First-principles data

Q: What does r²SCAN+rVV10//rev-vdW-DF2 give for an adlayer of NiCp on Al/Ni-terminated NiAl(110) (1.64 nm² cell) (remark: not checked against measurements)?
A: The average formation energy per adsorbate with respect to solid Ni, CH$_{4}$ gas and H$_{2}$ gas, 4.3 adsorbates/nm² is 6.17 eV.

Q: What does r²SCAN+rVV10//rev-vdW-DF2 give for atomic C adlayer on Si-terminated NbSi$_{2}$(10-12) (supercell area of 1.53 nm²) (remark: not checked against measurements; the surface itself rearranges)?
A: The mean energy of formation per adsorbate from CH$_{4}$(g) and H$_{2}$(g) at 2.0 per nm² is 2.08 eV, the mean energy of formation per adsorbate from CH$_{4}$(g) and H$_{2}$(g) at 3.9 per nm² is 2.25 eV and the mean energy of formation per adsorbate from CH$_{4}$(g) and H$_{2}$(g) at 10.4 per nm² is 2.37 eV.

Q: What does optB88-vdW//rev-vdW-DF2 give for NH$_{2}$ adsorbed on Ru/Si-terminated CsCl-type RuSi(110) (supercell area of 0.97 nm²) (remark: not checked against measurements)?
A: The mean energy of formation per adsorbate from NH$_{3}$(g) and H$_{2}$(g) at 1.0 per nm² is -0.35 eV, the mean energy of formation per adsorbate from NH$_{3}$(g) and H$_{2}$(g) at 4.1 per nm² is -0.30 eV, the mean energy of formation per adsorbate from NH$_{3}$(g) and H$_{2}$(g) at 6.2 per nm² is -0.21 eV, the mean energy of formation per adsorbate from NH$_{3}$(g) and H$_{2}$(g) at 8.2 per nm² is -0.24 eV, the mean energy of formation per adsorbate from NH$_{3}$(g) and H$_{2}$(g) at 10.3 per nm² is -0.11 eV and the mean energy of formation per adsorbate from NH$_{3}$(g) and H$_{2}$(g) at 12.3 per nm² is -0.02 eV.

Task: estimate the optB88-vdW//rev-vdW-DF2 result for an adsorbed Cp layer on the Si-terminated TaSi$_{2}$(10-12) surface (supercell area of 2.04 nm²) (remark: not checked against measurements).
Answer: mean energy of formation per adsorbate from CH$_{4}$(g) and H$_{2}$(g) at 3.9 per nm² 5.54 eV and mean energy of formation per adsorbate from CH$_{4}$(g) and H$_{2}$(g) at 4.9 per nm² 5.70 eV

Q: What does r²SCAN+rVV10//rev-vdW-DF2 give for F adatoms on the Si-terminated (011) surface of MnP-type RhSi (axes b < a < c) (supercell area of 1.58 nm²) (remark: not checked against measurements; the surface itself rearranges; lies above a mixture of thinner and denser layers in rev-vdW-DF2)?
A: The adsorbate formation energy averaged over the layer, 7.6 nm⁻², with the chemical potential set by F$_{2}$(g) is -3.99 eV.

Q: What does RPBE//rev-vdW-DF2 give for an adlayer of CH3O on Mo(321) (1.11 nm² cell)?
A: The E$_{f}$/adsorbate (mean) at 0.9 per nm², gas references CH$_{4}$, H$_{2}$O and H$_{2}$ is -0.18 eV, the E$_{f}$/adsorbate (mean) at 3.6 per nm², gas references CH$_{4}$, H$_{2}$O and H$_{2}$ is -0.12 eV, the E$_{f}$/adsorbate (mean) at 5.4 per nm², gas references CH$_{4}$, H$_{2}$O and H$_{2}$ is -0.01 eV, the E$_{f}$/adsorbate (mean) at 8.1 per nm², gas references CH$_{4}$, H$_{2}$O and H$_{2}$ is 0.35 eV, the E$_{f}$/adsorbate (mean) at 9.0 per nm², gas references CH$_{4}$, H$_{2}$O and H$_{2}$ is 0.51 eV and the E$_{f}$/adsorbate (mean) at 10.8 per nm², gas references CH$_{4}$, H$_{2}$O and H$_{2}$ is 0.87 eV.

Task: estimate the rev-vdW-DF2 result for an atomic hydrogen overlayer on ZrSi$_{2}$(021) (Si termination, c < a < b) (supercell area of 0.92 nm²) (remark: not checked against measurements; at best metastable in rev-vdW-DF2).
Answer: adsorbate formation energy averaged over the layer, 21.8 nm⁻², with the chemical potential set by H$_{2}$(g) -0.08 eV

Q: What does RPBE//rev-vdW-DF2 give for an adsorbed Cp layer on the Si-terminated Mo$_{5}$Si$_{3}$(110) surface (supercell area of 1.01 nm²) (remark: not checked against measurements)?
A: The mean energy of formation per adsorbate from CH$_{4}$(g) and H$_{2}$(g) at 1.0 per nm² is 6.73 eV, the mean energy of formation per adsorbate from CH$_{4}$(g) and H$_{2}$(g) at 2.0 per nm² is 6.80 eV, the mean energy of formation per adsorbate from CH$_{4}$(g) and H$_{2}$(g) at 3.0 per nm² is 6.99 eV, the mean energy of formation per adsorbate from CH$_{4}$(g) and H$_{2}$(g) at 4.0 per nm² is 7.16 eV and the mean energy of formation per adsorbate from CH$_{4}$(g) and H$_{2}$(g) at 5.0 per nm² is 7.49 eV.

Q: What does RPBE//rev-vdW-DF2 give for an adlayer of TiCp on Si-terminated C54-TiSi2(111) (supercell area of 1.82 nm²) (remark: not checked against measurements)?
A: The average formation energy per adsorbate with respect to solid Ti, CH$_{4}$ gas and H$_{2}$ gas, 0.6 adsorbates/nm² is 4.34 eV, the average formation energy per adsorbate with respect to solid Ti, CH$_{4}$ gas and H$_{2}$ gas, 1.1 adsorbates/nm² is 4.37 eV, the average formation energy per adsorbate with respect to solid Ti, CH$_{4}$ gas and H$_{2}$ gas, 1.7 adsorbates/nm² is 4.40 eV, the average formation energy per adsorbate with respect to solid Ti, CH$_{4}$ gas and H$_{2}$ gas, 2.2 adsorbates/nm² is 4.44 eV, the average formation energy per adsorbate with respect to solid Ti, CH$_{4}$ gas and H$_{2}$ gas, 2.8 adsorbates/nm² is 4.78 eV and the average formation energy per adsorbate with respect to solid Ti, CH$_{4}$ gas and H$_{2}$ gas, 3.3 adsorbates/nm² is 5.13 eV.

Task: estimate the optB88-vdW//rev-vdW-DF2 result for Ir(211) slab with a SiF adsorbate layer (supercell area of 1.09 nm²).
Answer: E$_{f}$/adsorbate (mean) at 11.0 per nm², gas references HF, SiH$_{4}$ and H$_{2}$ -2.86 eV

Task: estimate the r²SCAN+rVV10//rev-vdW-DF2 result for a Me-amd overlayer on the Ni(111) surface (0.85 nm² cell, Me-amd: N,N'-dimethylacetamidinate) (remark: not checked against measurements).
Answer: E$_{f}$/adsorbate (mean) at 1.2 per nm², gas references CH$_{4}$, NH$_{3}$ and H$_{2}$ 3.42 eV, E$_{f}$/adsorbate (mean) at 2.4 per nm², gas references CH$_{4}$, NH$_{3}$ and H$_{2}$ 3.50 eV and E$_{f}$/adsorbate (mean) at 3.5 per nm², gas references CH$_{4}$, NH$_{3}$ and H$_{2}$ 3.81 eV

Q: What does r²SCAN+rVV10//rev-vdW-DF2 give for the SiH adsorbate layer on the Si termination of HfSi(210) (axis convention b < c < a) (supercell area of 1.07 nm²) (remark: not checked against measurements)?
A: The mean energy of formation per adsorbate from SiH$_{4}$(g) and H$_{2}$(g) at 0.9 per nm² is -0.10 eV, the mean energy of formation per adsorbate from SiH$_{4}$(g) and H$_{2}$(g) at 3.7 per nm² is -0.44 eV, the mean energy of formation per adsorbate from SiH$_{4}$(g) and H$_{2}$(g) at 7.5 per nm² is -0.42 eV, the mean energy of formation per adsorbate from SiH$_{4}$(g) and H$_{2}$(g) at 9.4 per nm² is -0.39 eV, the mean energy of formation per adsorbate from SiH$_{4}$(g) and H$_{2}$(g) at 11.2 per nm² is -0.34 eV and the mean energy of formation per adsorbate from SiH$_{4}$(g) and H$_{2}$(g) at 13.1 per nm² is -0.28 eV.

Task: estimate the optB88-vdW//rev-vdW-DF2 result for the SiH$_{3}$ adlayer on the Ni/Si-terminated NiSi(010) surface (b < a < c) (supercell area of 1.16 nm²) (remark: not checked against measurements; at best metastable in rev-vdW-DF2).
Answer: mean energy of formation per adsorbate from SiH$_{4}$(g) and H$_{2}$(g) at 0.9 per nm² -0.80 eV, mean energy of formation per adsorbate from SiH$_{4}$(g) and H$_{2}$(g) at 2.6 per nm² -0.81 eV, mean energy of formation per adsorbate from SiH$_{4}$(g) and H$_{2}$(g) at 6.1 per nm² -0.72 eV and mean energy of formation per adsorbate from SiH$_{4}$(g) and H$_{2}$(g) at 7.8 per nm² -0.49 eV

Task: estimate the rev-vdW-DF2 result for atomic N adlayer on Al-terminated Al$_{3}$Ta(110) (supercell area of 1.4 nm²) (remark: not checked against measurements; the surface itself rearranges; at best metastable in rev-vdW-DF2; lies above a mixture of thinner and denser layers in rev-vdW-DF2; may be far too high, as forms that rebuild the surface were set aside).
Answer: adsorbate formation energy averaged over the layer, 8.6 nm⁻², with the chemical potential set by N$_{2}$(g) -0.88 eV and adsorbate formation energy averaged over the layer, 10.8 nm⁻², with the chemical potential set by N$_{2}$(g) -0.85 eV

Q: What does RPBE//rev-vdW-DF2 give for SiCl/IrSi(011), Si-terminated (axes b < a < c) (supercell area of 1.57 nm²) (remark: not checked against measurements)?
A: The E$_{f}$/adsorbate (mean) at 7.6 per nm², gas references SiH$_{4}$, HCl and H$_{2}$ is -1.05 eV and the E$_{f}$/adsorbate (mean) at 10.2 per nm², gas references SiH$_{4}$, HCl and H$_{2}$ is -0.72 eV.

Q: What does optB88-vdW//rev-vdW-DF2 give for an adlayer of atomic F on Si-terminated TiSi(210) (axes b < c < a) (0.97 nm² cell) (remark: not checked against measurements; lies above a mixture of thinner and denser layers in rev-vdW-DF2)?
A: The adsorbate formation energy averaged over the layer, 6.2 nm⁻², with the chemical potential set by F$_{2}$(g) is -3.96 eV, the adsorbate formation energy averaged over the layer, 8.2 nm⁻², with the chemical potential set by F$_{2}$(g) is -3.87 eV, the adsorbate formation energy averaged over the layer, 10.3 nm⁻², with the chemical potential set by F$_{2}$(g) is -3.82 eV and the adsorbate formation energy averaged over the layer, 12.3 nm⁻², with the chemical potential set by F$_{2}$(g) is -3.79 eV.

Task: estimate the RPBE//rev-vdW-DF2 result for a CN overlayer on the Al-terminated (110) face of γ-TiAl (supercell area of 1.37 nm²) (remark: not checked against measurements; the surface itself rearranges; at best metastable in rev-vdW-DF2; lies above a mixture of thinner and denser layers in rev-vdW-DF2; may be far too high, as forms that rebuild the surface were set aside).
Answer: E$_{f}$/adsorbate (mean) at 10.2 per nm², gas references CH$_{4}$, NH$_{3}$ and H$_{2}$ 2.27 eV and E$_{f}$/adsorbate (mean) at 13.9 per nm², gas references CH$_{4}$, NH$_{3}$ and H$_{2}$ 2.36 eV

Q: What does r²SCAN+rVV10//rev-vdW-DF2 give for an adlayer of BH on Co(0001) (0.85 nm² cell) (remark: not checked against measurements; lies above a mixture of thinner and denser layers in rev-vdW-DF2; its magnetic state may differ from rev-vdW-DF2's)?
A: The mean energy of formation per adsorbate from BH$_{3}$(g) and H$_{2}$(g) at 9.4 per nm² is -1.38 eV and the mean energy of formation per adsorbate from BH$_{3}$(g) and H$_{2}$(g) at 16.5 per nm² is -1.20 eV.

Q: What does rev-vdW-DF2 give for Cp-covered Rh(211) (supercell area of 1.78 nm²) (remark: not checked against measurements)?
A: The mean energy of formation per adsorbate from CH$_{4}$(g) and H$_{2}$(g) at 0.6 per nm² is 3.50 eV, the mean energy of formation per adsorbate from CH$_{4}$(g) and H$_{2}$(g) at 1.1 per nm² is 3.52 eV, the mean energy of formation per adsorbate from CH$_{4}$(g) and H$_{2}$(g) at 1.7 per nm² is 3.60 eV, the mean energy of formation per adsorbate from CH$_{4}$(g) and H$_{2}$(g) at 2.2 per nm² is 3.64 eV, the mean energy of formation per adsorbate from CH$_{4}$(g) and H$_{2}$(g) at 2.8 per nm² is 3.92 eV and the mean energy of formation per adsorbate from CH$_{4}$(g) and H$_{2}$(g) at 3.4 per nm² is 4.07 eV.

Task: estimate the r²SCAN+rVV10//rev-vdW-DF2 result for CHC adlayer on the Al-terminated Al$_{3}$Ti (110) facet (supercell area of 1.4 nm²) (remark: not checked against measurements; the surface itself rearranges; at best metastable in rev-vdW-DF2; may be far too high, as forms that rebuild the surface were set aside).
Answer: mean energy of formation per adsorbate from CH$_{4}$(g) and H$_{2}$(g) at 12.9 per nm² 3.87 eV

Task: estimate the optB88-vdW//rev-vdW-DF2 result for SiCl-covered Ni-terminated δ-Ni$_{2}$Si(100), indexed with b < a < c (supercell area of 1.05 nm²) (remark: not checked against measurements; lies above a mixture of thinner and denser layers in rev-vdW-DF2).
Answer: E$_{f}$/adsorbate (mean) at 2.9 per nm², gas references SiH$_{4}$, HCl and H$_{2}$ -1.80 eV and E$_{f}$/adsorbate (mean) at 3.8 per nm², gas references SiH$_{4}$, HCl and H$_{2}$ -1.80 eV

Task: estimate the optB88-vdW//rev-vdW-DF2 result for an adlayer of atomic Ru on Al-terminated RuAl(100) (1.07 nm² cell) (remark: not checked against measurements).
Answer: average formation energy per adsorbate with respect to solid Ru, 0.9 adsorbates/nm² 1.37 eV

Q: What does RPBE//rev-vdW-DF2 give for an adlayer of atomic H on Al/Cu-terminated θ-CuAl2(101) (supercell area of 1.41 nm²) (remark: not checked against measurements; the surface itself rearranges)?
A: The adsorbate formation energy averaged over the layer, 14.9 nm⁻², with the chemical potential set by H$_{2}$(g) is 0.04 eV, the adsorbate formation energy averaged over the layer, 17.1 nm⁻², with the chemical potential set by H$_{2}$(g) is 0.08 eV and the adsorbate formation energy averaged over the layer, 23.4 nm⁻², with the chemical potential set by H$_{2}$(g) is 0.15 eV.

Task: estimate the rev-vdW-DF2 result for SiH/PtSi(011), Si-terminated (axes b < a < c) (supercell area of 1.58 nm²) (remark: not checked against measurements).
Answer: mean energy of formation per adsorbate from SiH$_{4}$(g) and H$_{2}$(g) at 12.0 per nm² -0.32 eV

Task: estimate the rev-vdW-DF2 result for I adatom layer on RhAl(110) terminated by both Al and Rh atoms (supercell area of 1.01 nm²) (remark: not checked against measurements; at best metastable in rev-vdW-DF2).
Answer: adsorbate formation energy averaged over the layer, 8.9 nm⁻², with the chemical potential set by I2(g) -1.08 eV

Q: What does RPBE//rev-vdW-DF2 give for an adlayer of EtCp on Al/Co-terminated CoAl(110) (1.6 nm² cell) (remark: not checked against measurements; lies above a mixture of thinner and denser layers in rev-vdW-DF2)?
A: The mean energy of formation per adsorbate from CH$_{4}$(g) and H$_{2}$(g) at 3.1 per nm² is 8.61 eV.

Task: estimate the r²SCAN+rVV10//rev-vdW-DF2 result for a layer of atomic fluorine adsorbed on the β-Mo$_{2}$N(001) face terminated by both molybdenum and nitrogen (supercell area of 1.08 nm²) (remark: not checked against measurements; the surface itself rearranges; at best metastable in rev-vdW-DF2; may be far too high, as forms that rebuild the surface were set aside).
Answer: adsorbate formation energy averaged over the layer, 20.4 nm⁻², with the chemical potential set by F$_{2}$(g) -3.34 eV

Q: What does RPBE//rev-vdW-DF2 give for an adlayer of atomic H on Si-terminated CoSi2(111) (1.12 nm² cell) (remark: not checked against measurements)?
A: The adsorbate formation energy averaged over the layer, 0.9 nm⁻², with the chemical potential set by H$_{2}$(g) is -0.27 eV, the adsorbate formation energy averaged over the layer, 2.7 nm⁻², with the chemical potential set by H$_{2}$(g) is -0.30 eV, the adsorbate formation energy averaged over the layer, 5.4 nm⁻², with the chemical potential set by H$_{2}$(g) is -0.24 eV, the adsorbate formation energy averaged over the layer, 10.8 nm⁻², with the chemical potential set by H$_{2}$(g) is -0.19 eV, the adsorbate formation energy averaged over the layer, 13.5 nm⁻², with the chemical potential set by H$_{2}$(g) is -0.18 eV and the adsorbate formation energy averaged over the layer, 16.1 nm⁻², with the chemical potential set by H$_{2}$(g) is -0.11 eV.

Q: What does optB88-vdW//rev-vdW-DF2 give for the CHC adsorbate layer on the N termination of ε-TaN(10-11) (supercell area of 1.12 nm²) (remark: not checked against measurements; at best metastable in rev-vdW-DF2)?
A: The mean energy of formation per adsorbate from CH$_{4}$(g) and H$_{2}$(g) at 8.9 per nm² is 3.31 eV and the mean energy of formation per adsorbate from CH$_{4}$(g) and H$_{2}$(g) at 10.7 per nm² is 3.49 eV.

Task: estimate the RPBE//rev-vdW-DF2 result for an adlayer of NiCp on Si-terminated NiSi2(111) (supercell area of 1.15 nm²) (remark: not checked against measurements; lies above a mixture of thinner and denser layers in rev-vdW-DF2).
Answer: average formation energy per adsorbate with respect to solid Ni, CH$_{4}$ gas and H$_{2}$ gas, 4.3 adsorbates/nm² 7.16 eV

Task: estimate the rev-vdW-DF2 result for an adlayer of CHC on N/Ti-terminated TiN(100) (1.07 nm² cell) (remark: not checked against measurements).
Answer: mean energy of formation per adsorbate from CH$_{4}$(g) and H$_{2}$(g) at 0.9 per nm² 4.06 eV and mean energy of formation per adsorbate from CH$_{4}$(g) and H$_{2}$(g) at 3.7 per nm² 4.19 eV

Task: estimate the r²SCAN+rVV10//rev-vdW-DF2 result for Pt(111) slab with a CN adsorbate layer (supercell area of 1.29 nm²).
Answer: E$_{f}$/adsorbate (mean) at 0.8 per nm², gas references CH$_{4}$, NH$_{3}$ and H$_{2}$ 2.73 eV, E$_{f}$/adsorbate (mean) at 3.1 per nm², gas references CH$_{4}$, NH$_{3}$ and H$_{2}$ 2.88 eV, E$_{f}$/adsorbate (mean) at 4.7 per nm², gas references CH$_{4}$, NH$_{3}$ and H$_{2}$ 2.98 eV, E$_{f}$/adsorbate (mean) at 6.2 per nm², gas references CH$_{4}$, NH$_{3}$ and H$_{2}$ 3.08 eV, E$_{f}$/adsorbate (mean) at 7.8 per nm², gas references CH$_{4}$, NH$_{3}$ and H$_{2}$ 3.21 eV and E$_{f}$/adsorbate (mean) at 9.3 per nm², gas references CH$_{4}$, NH$_{3}$ and H$_{2}$ 3.31 eV